Calculated properties

With BEEF-vdW on rev-vdW-DF2 geometries, we obtain for an ordered monolayer of the carboxylic acid C12H22O2 (R-COOH → RCOO* + ½ H2, R = undec-10-enyl) on Al(111) (clean surface) (coverage 3.63 molecules nm⁻², 1 per surface cell) (remark: not checked against measurements) a work function of the surface without the monolayer of 4.29 eV. Calculations on the (112̄1)[11̄00] symmetric tilt boundary in hexagonal close-packed Ti (uniaxial strain along the GB normal at 0 K with no lateral strain, 36-site bicrystal supercell, shortest dimension 5.1 Å, 13 Å between GBs, E_cut = 450 eV, zero strain at the clean bicrystal length, positive in tension) with DFT (PBEsol) (remark: a lower structure of the boundary may exist; the cell's two boundaries interact) yield a normal stress at 18% strain of 16.5 GPa, a normal stress at 21% strain of 17.5 GPa, a normal stress at 24% strain of 18.3 GPa, a normal stress at 27% strain of 19.0 GPa, a normal stress at 27.75% strain of 17.7 GPa and a normal stress at 28.5% strain of 17.9 GPa. With ωB97M-V/SMD//B3LYP-D4, we obtain for the aqueous cleavage of the In-P bond of In(OH)2(H2O)-PH2 (a cluster model of InP) by OH⁻ (no further explicit waters, etchant at 1 mol/L, hydrolysis) (remark: this method missed its lab check; the metal has fewer neighbors than in many solids, so may react far more easily than its film; the metal may hold too few waters; with so few waters the barrier may be far off; ωB97M-V's barriers on metals are below measured ones) a gas-phase electronic energy component of the Gibbs free energy of activation at 25 °C of 103.1 kJ/mol, an implicit-solvent correction to the activation free energy at 25 °C of 8.1 kJ/mol, a ΔZPE‡ at 25 °C of -6.8 kJ/mol, a thermal enthalpy term ΔH‡_therm of the Gibbs energy of activation at 25 °C of -0.7 kJ/mol and a ΔG‡ − ΔH‡ at 25 °C (entropic term, −TΔS‡) of 1.1 kJ/mol. With HSE06 on r2SCAN geometries, we obtain for a Zn atom (bonded to 4 O; 3.67 Å from the defect) at interstitial H (charge -1; as H on metal; nearest metals Ga at 1.7 Å, Zn at 2.2 Å, In at 2.2 Å, Zn at 2.8 Å and In at 3.1 Å) in amorphous In-Ga-Zn oxide (In:Ga:Zn = 1:1:2) (remark: such values missed their lab check; a learned potential made the glass; usually not the lowest form at this charge) a C_Q (e²qQ/h) of ⁶⁷Zn of 16.7 MHz. Calculations on OH-decorated Ge dangling bond with three Ge back-bonds near the Al₂O₃/Ge(001) interface (0.3 Å inside the Ge from interface 1, where its top (001) surface meets Al₂O₃) with HSE06 hybrid DFT (remark: one site in one model; includes a wider rearrangement of the stack; the site was built around H, so may be tight; a lower structure may be missing; the passivant also bonds to other atoms; not checked against measurements) yield a passivation reaction energy (exothermic negative), exchanging atoms with O₂ and H₂ gas molecules, Fermi level at mid-gap of germanium of -2.25 eV and a passivation energy with H₂O, releasing 1/2 H₂ (negative if exothermic, Fermi level at Ge midgap) of 0.36 eV. With r2SCAN+rVV10, we obtain for Ca/Nb co-substituted wurtzite GaN with cation-site fractions of 16.7% Ca and 8.33% Nb (zero external stress, random alloy modelled by one Ga₃₆Ca₈Nb₄N₄₈ SQS) a mean wurtzite internal parameter u of 0.3815. With HSE06+D3(BJ)//r2SCAN+rVV10, we obtain for a single Sn atom adsorbed on monolayer 1T-PtSe₂ (remark: the same calculation in r2SCAN+rVV10 missed its lab check on metal adatoms) an adsorption energy relative to the free atom (negative = bound) of -1.635 eV. Calculations on O vacancy decorated with 2 Cl atoms near the amorphous SiO₂/amorphous InGaZnO₄ interface (1.3 Å deep in a-InGaZnO₄, measured from interface 1) with r2SCAN meta-GGA (remark: one site in one model; the glass itself may hold the carrier; includes a wider rearrangement of the stack; its depth differs with its charge; the same calculation in HSE06 missed its lab check) yield a (+2/0) charge transition level above the a-InGaZnO₄ VBM of 0.71 eV. With all-electron r2SCAN ΔSCF on r2SCAN+rVV10 geometries, we obtain for a Ge atom (bonded to 2 H) of gaseous germylene (GeH2) (free molecule) a shift in Ge 3d5/2 core ionisation energy relative to germanium attached to 4 H in GeH₄ gas of 0.64 eV. Calculations on P on Si's site next to interstitial H in ZrSiO4 (I41/amd) (in its lowest form at each charge) with DD-r2SCAN (remark: not checked against measurements) yield a (0/2-) charge transition level above the VBM of 6.73 eV, a pressure coefficient of ε(0/-2) − E_V of 24 meV/GPa and a pressure dependence of the (0/-2) level depth below E_C, d(E_C − E_T)/dP of 2 meV/GPa. Calculations on Ga on Sn's site in free-standing monolayer SnSe (puckered) with HSE06 hybrid DFT yield a largest stable q (signed) of 1 e and a lowest stable charge state of -1 e. Calculations on a substitutional B impurity at the Ga site (B_Ga) in Ga₃AlP₄ (P4̄3m, #215) (ordered structure, atoms exchanged with the bulk elements) with rev-vdW-DF2 with HSE06 band edges (remark: not checked against measurements) yield an energy of defect formation with the Fermi level at the gap centre of 1.04 eV and a stable charge state q at midgap E_F of 0.00 e. Calculations on P at an interstitial site (Pᵢ) in WC (P6̄m2, #187) (P kicks out one C and occupies its site, P2 partial pressure of 1 bar, neglecting compound formation) with RPBE on rescaled r2SCAN geometries (remark: not checked against measurements; the small cell strains the interstitial, raising its energy) yield a common logarithm of the equilibrium P-to-host atom ratio in solid solution at 100 °C of -74.2, a common logarithm of the equilibrium P-to-host atom ratio in solid solution at 400 °C of -43.2 and a common logarithm of the equilibrium P-to-host atom ratio in solid solution at 800 °C of -28.8. With ωB97M-V//r2SCAN+rVV10, we obtain for the ligand transfer F* + CH3COOH → CH3COO* + HF, which hands CH3COO to a top Hf atom (originally bonded to 6 F) on HfF₄(100) (A = 1.52 nm² per surface cell) (remark: not checked against measurements; the product has a lower form) a ΔE (separated reactants → separated products) of -0.31 eV and a product desorption energy of 0.77 eV. Calculations on substitutional Y on the Ti site in amorphous Ti₃₈B₂₅N₃₇ (arithmetic mean over sites) with RPBE on r2SCAN geometries (remark: not checked against measurements; a learned potential made the glass) yield a ΔE_sub, reference: bulk Y, bulk Ti of 0.90 eV. Calculations on Os on Ti's site in tetragonal SrTiO3 (I4/mcm) (charge -1, spin 1/2, about C4h symmetry, nucleus: Ti with 6 O at 1.90 to 1.99 Å, 3.89 Å from the atom with the most spin, mean of 4 alike) with HSE06 hybrid DFT (remark: not checked against measurements; some of the distortion may be the host's own) yield a ⁴⁷Ti quadrupolar coupling constant of 5.19 MHz and a nuclear quadrupole coupling asymmetry η of 0.69. Calculations on Si on La's site next to interstitial H in hexagonal La2O3 (P-3m1) (charge -2, C1 symmetry, local vibrational mode: the 3rd highest of 5) with PBEsol at r2SCAN's lattice (remark: the structure may be metastable in r2SCAN) yield a harmonic wavenumber ν̃ of 758 cm⁻¹. With r2SCAN+rVV10 with PBEsol's Born charges and ε∞, we obtain for SrZrO₃ in the perovskite structure with 1 Mg and 2 La substituting for Zr and Sr, respectively, per 8 f.u. (lowest-energy config. found, stress = 0, SG P1, pseudocubic a ≤ b ≤ c, single domain, 0 K, const. strain) (remark: this method missed its lab check; the cell is polar, so this may be a frozen ferroelectric's response) an avg. static dielectric constant κ of 31.4, a zero-frequency relative permittivity along a of 32.1, a static relative permittivity along the b axis of 31.3 and a static k value in the c direction of 31.0. Calculations on antipolar orthorhombic (Pbca) ZrO2 with Ca on 6.25% of the cation sites and Mo on 6.25% of the cation sites (stress-free, one quasi-random Zr28Ca2Mo2O64 cell) with r2SCAN+rVV10 yield a Q_Bader(Ca), mean of 1.59 e, a Q_Bader(Zr), mean of 2.69 e, a Q_Bader(Mo), mean of 2.86 e and a Q_Bader(O), mean of -1.31 e. Calculations on a Zn atom (bonded to 3 O; 3.98 Å from the defect) at an O vacancy holding two H (charge 0; as two H on metals; the missing O was bonded to 1 Ga and 3 Zn; nearest metals Ga at 1.6 Å, Zn at 2.1 Å, Zn at 2.2 Å, Zn at 2.7 Å and Zn at 3.4 Å) in non-crystalline In–Ga–Zn oxide with [In]:[Ga]:[Zn] = 1:3:6 with r2SCAN meta-GGA (remark: not checked against measurements; a learned potential made the glass; with the core hole its sign may differ) yield an initial-state contribution to the Zn 1s binding energy shift from the average over Zn atoms in the defect-free film of 0.32 eV and a Zn 1s binding energy shift in the initial-state approximation, relative to the same atom without the defect of 0.02 eV. Calculations on one N atom replacing one O atom in amorphous Ga-Zn oxide (Ga:Zn atomic ratio 1:1) (at the oxygen site whose three bonds to gallium measured 1.85, 1.86 and 1.87 Å before defect formation) with DD-PBE0 (remark: a learned potential made the glass; not checked against measurements, and a related check on crystals missed; a single hole may be bound too weakly; one site in one model) yield a correlation energy U of 0.31 eV. With DFT (PBEsol), we obtain for an adsorbed Al monomer at a type-B step (triangular microfacet) on Pt(111) a nearest-neighbor Pt distance at the step foot of 2.42 Å, an adatom Bader charge at the step's foot of 1.68 e and a Hirshfeld local magnetic moment magnitude at the bottom of the step of 0.00 μ_B. Calculations on a Ga atom (bonded to 4 O at 1.82 to 1.90 Å) in amorphous Ga-Zn oxide (Ga:Zn = 1:5) (defect-free, quenched sample 5) with LAK on r2SCAN geometries (remark: such values missed their lab check; a learned potential made the glass) yield a C_Q(⁷¹Ga) of 12.1 MHz. With PBEsol ΔSCF on r2SCAN+rVV10 geometries, we obtain for a surface Al atom (bonded to 3 O, and to Ru of the adsorbate; 0.5 Å below the adsorbate-free surface's top heavy atom) beside intact adsorbed RuCp2 on pristine am-Al₂O₃ surface (areal coverage of 0.90 per square nanometer) (remark: its lab check passed, but had no case like this; one small patch, and a learned potential made the glass; a bond of the surface opens) an Al 2p3/2 chemical shift referenced to the substrate's own Al 2p3/2 line of 0.23 eV. With DFT (PBEsol), we obtain for a single Hf atom adsorbed on Ir(100) (remark: the same calculation in r2SCAN+rVV10 missed its lab check on metal adatoms) an adsorption energy relative to the free atom (negative = bound) of -9.339 eV. With collision-limit rate theory on r2SCAN-D4//ωB97X-D3(BJ), we obtain for the protonolysis reaction In(CH₃O)₂F(g) + CH₃OH(g) → In(CH₃O)₃(g) + HF(g) (remark: the same calculation in ωB97M-V missed its lab check on rates; no saddle was found, and the real rate may be far lower) a log10 k_∞ at 100 °C (upper limit, k_∞ in cm³ molecule⁻¹ s⁻¹) of -16.0, a log10 k_∞ at 200 °C (upper limit, k_∞ in cm³ molecule⁻¹ s⁻¹) of -14.8, a log10 k_∞ at 300 °C (upper limit, k_∞ in cm³ molecule⁻¹ s⁻¹) of -14.0 and a log10 k_∞ at 400 °C (upper limit, k_∞ in cm³ molecule⁻¹ s⁻¹) of -13.5. Calculations on SiH2I2 adsorbed on Si-terminated IrSi(011) (axes b < a < c) precovered with 19.1 Ir per nm² (1.57 nm² cell) with r2SCAN+rVV10//rev-vdW-DF2 (remark: the same calculation in rev-vdW-DF2 missed its lab check on clean surfaces; it may split as it lands) yield an adsorption energy ΔE_ads (exothermic negative) of -1.84 eV. With r2SCAN meta-GGA, we obtain for a substitutional Fe impurity at the Si site (Fe_Si) in sinoite (Si₂N₂O) (spin magnetic moments of 4 and 5 μB in charge states 0 and -1, respectively) (remark: such energies were too low in their lab check) a vertical emission energy for radiative electron capture at charge state 0 of 3.78 eV, a vertical photoionization energy for electron emission from charge state -1 of 5.24 eV, a vertical transition energy for radiative hole capture, initial charge state -1 of 0.38 eV and a vertical photoionization energy for hole emission from charge state 0 of 1.85 eV. Calculations on the band of the antisymmetric Mo-Cl stretch of Cl bonded to Mo (mixed with the motion of the slab's own bonds; 2 modes per cell) at the reacting site after the step Si-H* + MoOCl4 → Si-MoOCl3* + HCl on Si(100)-(2×1), with one H on each dimer atom (1.2 nm² cell) with rev-vdW-DF2 (remark: the product may have lower forms) yield an avg. bond length (stretching bonds) of 2.315 Å. Calculations on grain boundary diffusion of Ru along the Σ7 (321)[1̄11] symmetric tilt boundary in fcc Rh with DFT (PBEsol) (remark: the same calculation in r2SCAN missed its lab check) yield an energy of substitutional Ru relative to the lowest-energy Ru configuration there of 0.00 eV, an E(Ru_Rh + V_Rh pair) − E(most stable Ru state there) of 1.08 eV and a Ru interstitial(cy) energy relative to the Ru ground-state configuration there of 1.78 eV. With LAK on r2SCAN geometries, we obtain for an In atom (bonded to 5 O; 2.51 Å from the defect) (the lower in coupling of 2 such) at interstitial H (charge -1; as H on metal; nearest metals In at 1.9 Å, In at 2.5 Å, In at 2.5 Å, Zn at 2.5 Å and Ga at 2.7 Å) in non-crystalline In–Ga–Zn oxide with [In]:[Ga]:[Zn] = 2:1:3 (remark: such values missed their lab check, which had only other elements; a learned potential made the glass; usually not the lowest form at this charge; the sign means little, as η is near 1) a C_Q(¹¹⁵In) of -104 MHz. With PBEsol on r2SCAN geometries, we obtain for substitutional P on the Ru site in amorphous Ru₃₇Ta₃₇N₂₆ (arithmetic mean over sites) (remark: not checked against measurements; a learned potential made the glass; only 1 site gave a value; sites were chosen for an easy hop of the host's atom) an E_bind to an adjacent Ru vacancy (> 0 for attraction) of 0.14 eV and a vacancy-hop activation energy relative to Ru self-diffusion (migration barrier difference minus binding energy) of -0.06 eV.